Calculated properties

Task: estimate the HSE result for Si on Hf's site next to Sr on Hf's site in HfO2 (Pca21).
Answer: binding energy (positive if they attract) (Si_Hf(0) + Sr_Hf(-2) → Si_Hf–Sr_Hf(-2)) 0.86 eV

Q: What does HSE give for the vacancy–N complex (VO–NO) in InGaZnO4 (P2/m, monoclinic) (modeled as an ordered alloy) (remark: the host may rearrange around N_O–v_O(+7); N_O–v_O(+7) may not be converged; N_O–v_O(+6) may not be converged)?
A: The transition level above valence band (+7/+6) is 0.14 eV and the transition level below conduction band (+7/+6) is 2.84 eV.

Q: What does r²SCAN with HSE06 band edges give for N replacing O (NO) in Ba2MgGe2O7 (P-421m, tetragonal) (2c position, (x, y, z) = (0, 0.5, 0.84))?
A: The zero phonon line (electron capture at charge 0) is 3.01 eV, the relaxation energy (electron capture at charge 0) is 1.11 eV, the mean phonon energy (electron capture at charge 0) is 58 meV, the lower bound on the Huang Rhys factor (electron capture at charge 0) is 19.2, the classical barrier to nonradiative capture (electron capture at charge 0) is 0.80 eV and the emission peak if radiative (electron capture at charge 0) is 1.89 eV.

Task: estimate the HSE result for diffusion of interstitial Mo in cuprite Cu2O (Pn-3m, cubic) (doubly positive) (remark: The search reached its limit of time before it had tried every likely hop, so a lower path is likelier than usual; The other spins' values for the smaller cell count from the closed shell's lowest compact form, which in r2SCAN lies 0.32 eV above this record's lowest form in that cell).
Answer: migration barrier (in all three dimensions) 1.03 eV